- single O adatom on bare W-terminated WC(0001): r2SCAN+rVV10 dTS(ad–W), shortest, lowest-barrier hop 2.00 Å, height above the topmost atom of the clean surface at the saddle point of the lowest-barrier hop 1.29 Å, Bader partial charge at the lowest-barrier hop's transition state -1.18 e, adatom spin moment magnitude (Hirshfeld) at the lowest-barrier hopping saddle point 0.00 μB
- Zn/W(100) (single adatom): r2SCAN+rVV10 (remark: the slab's magnetism may be an artefact) dTS(ad–W), shortest, lowest-barrier hop 2.61 Å, height above the topmost atom of the clean surface at the saddle point of the lowest-barrier hop 1.90 Å, Bader partial charge at the lowest-barrier hop's transition state -0.09 e, adatom spin moment magnitude (Hirshfeld) at the lowest-barrier hopping saddle point 0.01 μB